{"compound": "Cd6S2Se3Te", "space_group": "P3m1, #156", "method": "DFT-PBEsol", "bulk modulus [GPa]": 52}
{"compound": "InLi2O2F", "space_group": "P-3m1, #164", "method": "PET-OMAD-S (machine-learned potential)", "bulk modulus [GPa]": 82}
{"compound": "WZnSe4", "space_group": "C2/c, #15", "method": "rVV10", "bulk modulus [GPa]": 31}
{"compound": "Ni5Fe", "space_group": "P-62m, #189", "method": "DFT-PBEsol", "bulk modulus [GPa]": 226}
{"compound": "In3RhSc3Si2", "space_group": "P-62m, #189", "method": "DFT-PBEsol", "bulk modulus [GPa]": 105}
{"compound": "Zn2Cd3S4Se", "space_group": "R3m, #160", "method": "MACE-MPA-0 (machine-learned potential)", "bulk modulus [GPa]": 52}
{"compound": "AlPt2Pd2", "space_group": "C2/m, #12", "method": "EAM (force field)", "bulk modulus [GPa]": 227}
{"compound": "Cu4Y4O4SSe3", "space_group": "P4mm, #99", "method": "PET-OMAD-S (machine-learned potential)", "bulk modulus [GPa]": 88}
{"compound": "SnHfO4", "space_group": "Cmmm, #65", "method": "DFT-r2SCAN", "bulk modulus [GPa]": 221}
{"compound": "AlPt2La2", "space_group": "Immm, #71", "method": "DFT-HSE06", "bulk modulus [GPa]": 99}
{"compound": "In3Ir2Zr3", "space_group": "P-62m, #189", "method": "SevenNet-l3i5 (machine-learned potential)", "bulk modulus [GPa]": 126}
{"compound": "MnCa2I6", "space_group": "P-31m, #162", "method": "DFT (LDA)", "bulk modulus [GPa]": 20}
{"compound": "AuK5I3Br", "space_group": "Cm, #8", "method": "PET-OMAD-S (machine-learned potential)", "bulk modulus [GPa]": 12}
{"compound": "Mg3PCl3", "space_group": "Pm-3m, #221", "method": "DFT-PBEsol", "bulk modulus [GPa]": 56}
{"compound": "ZnCuNiSc", "space_group": "F-43m, #216", "method": "PET-OMat-S (machine-learned potential)", "bulk modulus [GPa]": 112}
{"compound": "Zn3CdSe2Te2", "space_group": "Pm, #6", "method": "Stillinger-Weber (force field)", "bulk modulus [GPa]": 64}
{"compound": "TiHfN2O", "space_group": "I4mm, #107", "method": "DFT-PBEsol", "bulk modulus [GPa]": 169}
{"compound": "Zn3BeS4", "space_group": "I-42m, #121", "method": "DFT-PBEsol", "bulk modulus [GPa]": 83}
{"compound": "In2SbS", "space_group": "P4/mmm, #123", "method": "DFT-PBEsol", "bulk modulus [GPa]": 62}
{"compound": "Cd5OS4", "space_group": "I-4m2", "method": "PET-OMAD-S (machine-learned potential)", "bulk modulus [GPa]": 67}
{"compound": "RuSr2H6", "space_group": "Fm-3m, #225", "method": "PET-OMAD-S (machine-learned potential)", "bulk modulus [GPa]": 48}
{"compound": "SnAuAg", "space_group": "I4mm, #107", "method": "DFT-PBEsol", "bulk modulus [GPa]": 101}
{"compound": "GaSc4N5", "space_group": "I4/m", "method": "SevenNet-l3i5 (machine-learned potential)", "bulk modulus [GPa]": 205}
{"compound": "NbHfN", "space_group": "Pmn21, #31", "method": "DFT-PBEsol", "bulk modulus [GPa]": 228}
{"compound": "TiPtAuCu", "space_group": "I-4m2", "method": "DFT-PBEsol", "bulk modulus [GPa]": 204}
{"compound": "ZnPd5As", "space_group": "P4/mmm, #123", "method": "DFT-HSE06", "bulk modulus [GPa]": 158}
{"compound": "Al3BN2P2", "space_group": "P-4m2", "method": "DFT (LDA)", "bulk modulus [GPa]": 154}
{"compound": "Ga4CdP4Se", "space_group": "R3m, #160", "method": "DFT-PBEsol", "bulk modulus [GPa]": 77}
{"compound": "YRb2SbTe4", "space_group": "P2/m, #10", "method": "PET-OMat-S (machine-learned potential)", "bulk modulus [GPa]": 25}
{"compound": "TiAg2", "space_group": "P4/nmm", "method": "EAM (force field)", "bulk modulus [GPa]": 98}
{"compound": "FeTi3", "space_group": "Immm, #71", "method": "DFT-PBEsol", "bulk modulus [GPa]": 147}
{"compound": "Zn3SSeTe", "space_group": "Imm2", "method": "DFT-PBEsol", "bulk modulus [GPa]": 63}